Calculated properties

DFT-LDA gives a (100)-oriented film of Au-In compound Au3In (t ≈ 7 Å, outermost Au atoms replaced with Li) an electron work function of 3.43 eV. GGA-PBE predicts that the (010) surface plane of ordered NiGe0.5Si0.5 (Pmc21) (t_film = 5.6 Å) (remark: doubtful: it includes the strain energy of another functional's geometry) has an E_surf of 2.06 J/m2. GGA-PBE predicts that Bi replacing Te (Bi_Te) in Cd3Se2Te (P3m1) (1-in-4 replacement) has a unit cell dimension a of 4.459 angstrom, a lattice constant c of 11.16 angstrom, an average bond length at the dopant site (4 nearest neighbors) of 2.879 angstrom and a per-atom volume change ΔV/V_0 of 0.492 %. GGA-PBEsol gives the (110) surface of TaTe4 (P4/mcc) (13.8 Å film) an electron work function of 3.97 eV.